With PBE, we obtain for the hafnium zirconium nitride HfZrN (Pmn21) a frequency of the lowest Γ-point optical mode (negative values denote imaginary frequencies) of 32.18 1/cm.
Calculations on GeNiPtSi (P21/m) with MACE-MPA-0 (machine-learned potential) yield a frequency of the lowest Γ-point optical mode (negative values denote imaginary frequencies) of 76.42 1/cm.
With PET-OMAD-S+D3(BJ) (machine-learned potential), we obtain for SbScSe2Te (R3m) a frequency of the lowest Γ-point optical mode (negative values denote imaginary frequencies) of 50.44 1/cm.
Calculations on the tantalum molybdenum carbide TaMoC2 (P-6m2) with SevenNet-l3i5 (machine-learned potential) yield a frequency of the lowest Γ-point optical mode (negative values denote imaginary frequencies) of 145.6 1/cm.
Calculations on intermetallic AuCuSn2 (Imm2) with PET-MAD-S 1.6 (machine-learned potential) yield a frequency of the lowest Γ-point optical mode (negative values denote imaginary frequencies) of 40.98 1/cm.
With PBEsol, we obtain for Bi4ClO4P (C2/m) a frequency of the lowest Γ-point optical mode (negative values denote imaginary frequencies) of 25.42 1/cm.
With SevenNet-l3i5 (machine-learned potential), we obtain for the indium gallium arsenide InGa5As6 (P31m) a frequency of the lowest Γ-point optical mode (negative values denote imaginary frequencies) of 61.46 1/cm.
Calculations on AsMo2P (Pmn21) with PBEsol yield a frequency of the lowest Γ-point optical mode (negative values denote imaginary frequencies) of 139.8 1/cm.
Calculations on Bi2SeTe (R-3m) with PET-OMat-S (machine-learned potential) yield a frequency of the lowest Γ-point optical mode (negative values denote imaginary frequencies) of 57.85 1/cm.
With PBEsol, we obtain for the hafnium tantalum carbide HfTa2C3 (I4/mmm) a frequency of the lowest Γ-point optical mode (negative values denote imaginary frequencies) of 138.7 1/cm.
With PBEsol, we obtain for the tantalum molybdenum nitride TaMoN2 (P-3m1) a frequency of the lowest Γ-point optical mode (negative values denote imaginary frequencies) of 172.5 1/cm.
Calculations on Ta4WC5 (I4/m) with PBE yield a frequency of the lowest Γ-point optical mode (negative values denote imaginary frequencies) of 79.28 1/cm.
Calculations on Mo2GeSi3 (Amm2) with PET-MAD-S 1.6 (machine-learned potential) yield a frequency of the lowest Γ-point optical mode (negative values denote imaginary frequencies) of 184.7 1/cm.
With MACE-MPA-0 (machine-learned potential), we obtain for GaAl4Sb5 (R3m) a frequency of the lowest Γ-point optical mode (negative values denote imaginary frequencies) of 35.53 1/cm.
Calculations on AlAs2Ga2Sb (Imm2) with PBEsol yield a frequency of the lowest Γ-point optical mode (negative values denote imaginary frequencies) of 58.59 1/cm.
With PET-MAD-S 1.6 (machine-learned potential), we obtain for Rb2CaHfSe4 (C2/m) a frequency of the lowest Γ-point optical mode (negative values denote imaginary frequencies) of 52.18 1/cm.
With PBEsol, we obtain for NaGeNO (Pca21) a frequency of the lowest Γ-point optical mode (negative values denote imaginary frequencies) of 110.7 1/cm.
With PET-OMAD-S (machine-learned potential), we obtain for TaNbC2 (P-6m2) a frequency of the lowest Γ-point optical mode (negative values denote imaginary frequencies) of 173.6 1/cm.
With PBEsol, we obtain for Cs3BrI2 (Cmmm) a frequency of the lowest Γ-point optical mode (negative values denote imaginary frequencies) of 32.20 1/cm.
Calculations on the tungsten iridium oxide WIrO4 (Cmmm) with MACE-MPA-0 (machine-learned potential) (remark: doubtful: it relaxed to a cell whose proportions differ from the given one's by over 8%) yield a frequency of the lowest Γ-point optical mode (negative values denote imaginary frequencies) of 118.9 1/cm.
With PBE, we obtain for intermetallic Fe2CoAg (Pmmm) a frequency of the lowest Γ-point optical mode (negative values denote imaginary frequencies) of 119.2 1/cm.
With PBEsol, we obtain for Ca3S2Se (P-6m2) a frequency of the lowest Γ-point optical mode (negative values denote imaginary frequencies) of 104.9 1/cm.
With PBE, we obtain for the hafnium niobium nitride HfNbN2 (P-6m2) a frequency of the lowest Γ-point optical mode (negative values denote imaginary frequencies) of 131.5 1/cm.
Calculations on intermetallic Mn2AuAl (Pmmm) with PET-OMat-S (machine-learned potential) yield a frequency of the lowest Γ-point optical mode (negative values denote imaginary frequencies) of 119.8 1/cm.
With PBEsol, we obtain for the magnesium zinc oxide Mg4ZnO5 (C2/m) a frequency of the lowest Γ-point optical mode (negative values denote imaginary frequencies) of 146.6 1/cm.
With PET-OMAD-S (machine-learned potential), we obtain for GeMoSi (I4mm) a frequency of the lowest Γ-point optical mode (negative values denote imaginary frequencies) of 200.2 1/cm.
Calculations on In3SSeTe (P3m1) with PET-OMat-S (machine-learned potential) yield a frequency of the lowest Γ-point optical mode (negative values denote imaginary frequencies) of 37.33 1/cm.
Calculations on the barium silver titanium sulfide BaAg2TiS4 (I222) with LDA yield a frequency of the lowest Γ-point optical mode (negative values denote imaginary frequencies) of 38.76 1/cm.
Calculations on AlGaNP (P3m1) with PBEsol yield a frequency of the lowest Γ-point optical mode (negative values denote imaginary frequencies) of 108.7 1/cm.
Calculations on BrPZn2 (R3m) with LDA yield a frequency of the lowest Γ-point optical mode (negative values denote imaginary frequencies) of 48.68 1/cm.
Calculations on CN2NbTa2 (Amm2) with PBE yield a frequency of the lowest Γ-point optical mode (negative values denote imaginary frequencies) of 162.4 1/cm.
Calculations on Fe2GeSi (P21) with PET-OMat-S (machine-learned potential) yield a frequency of the lowest Γ-point optical mode (negative values denote imaginary frequencies) of 149.8 1/cm.